DFT results

With r2SCAN, we obtain for CrSn3Ge3Te7 [R3] a magnetic moment of 0.29 μB per atom.
With r2SCAN, we obtain for the (20-21) surface of Sc2Re3Os [P63/mmc] a surface energy of 2.77 J/m².
With r2SCAN, we obtain for the (01-11) surface of LaZr2CN2 [P-3m1] a work function of 1.39 eV.
Calculations on the (010) surface of Mn(H2PO3)(H2PO2) [Cc, monoclinic] with r2SCAN+U+rVV10 yield a surface energy of 0.43 J/m².
Calculations on TaAu4Al [Cmmm, orthorhombic] with r2SCAN yield a density of 16.23 g/cm³, a cohesive energy of 4.34 eV/atom and a states at Fermi level of 0.367 per eV per atom.
With PBEsol, we obtain for MgSeO3·3H2O [P213] a calculated least direct gap of 5.05 eV.
With r2SCAN, we obtain for ZnGa2S4 [Fd-3m] a formation energy of -0.78 eV per atom.
With r2SCAN, we obtain for the (201) surface of BaCuSi [Pnma] a surface energy of 0.71 J/m².
With r2SCAN, we obtain for the (10-1) surface of Zn4InAl5S12 [P1, triclinic] a surface energy of 0.57 J/m².
Calculations on LuNi4In [F-43m, cubic] with r2SCAN yield a volume of 13.8 Å³ per atom.
With r2SCAN, we obtain for NaLiSc2Hf4S12 [Cm, monoclinic] a magnetic moment of 0.00 μB per atom.
With r2SCAN, we obtain for the (111) surface of ScTaFe2 [Fm-3m, cubic] a surface energy of 2.30 J/m².